First-principles data

Task: estimate the HSE06 (partly with r²SCAN force constants) + T-matrix and Boltzmann transport result for vanadium replacing indium in bixbyite In2O3 (indium site of C2 point symmetry, charge q = +2, scattering from mobile carriers omitted, [defect] = 1 × 10²⁶ m⁻³) (remark: the same calculation in r2SCAN missed its lab check on dopants that give free carriers; the defect's scattering is probably a little low).
Answer: lattice thermal conductivity κ_L at 200 K 16.1 W m-1 K-1, lattice thermal conductivity κ_L at 400 K 7.94 W m-1 K-1 and lattice thermal conductivity κ_L at 600 K 5.59 W m-1 K-1

Task: estimate the r2SCAN result for an O atom (bonded to 3 In and 1 Ga; 2.91 Å from the defect) at an O vacancy (charge +2; the missing O was bonded to 2 In and 2 Zn; nearest metals In at 2.2 Å, In at 2.4 Å, Zn at 2.7 Å, Zn at 2.9 Å and Zn at 3.1 Å) in a-InGaZnO4 cooled at a rate of 270 × 10¹² K/s (remark: such values missed their lab check; a learned potential made the glass).
Answer: ¹⁷O NMR quadrupolar coupling parameter C_Q -2.95 MHz and asymmetry parameter η of the electric field gradient tensor 0.66

Q: What does r²SCAN+rVV10 give for the band of the Si-H stretch of SiH bonded to three Si (one mode per cell) at the reacting site after the step GeH4(g) → GeH3* + H* (at the two atoms of one dimer (bare Si and bare Si)) on silicon (001) (clean, 2x1 reconstruction) (2.4 nm² surface cell) (remark: not checked against measurements; this method's intensities are noisy on Si and Ge, and weak ones by twofold or more; the product may have lower forms)?
A: The surface-normal component of the infrared intensity per cell is 8.8 km/mol.

Task: estimate the RPBE//rev-vdW-DF2 result for the reaction Ta(N(CH3)2)5(g) + 2 SiH4(g) → TaSi2(s) + 5 CH3NCH2(g) + 13/2 H2(g) (remark: this method missed its lab check, putting depositions too far uphill).
Answer: ΔE_elec of reaction 3.81 eV, reaction free energy at 200 °C with each gas at 1 bar -2.87 eV, reaction free energy at 300 °C with each gas at 1 bar -4.05 eV and reaction free energy at 400 °C with each gas at 1 bar -5.25 eV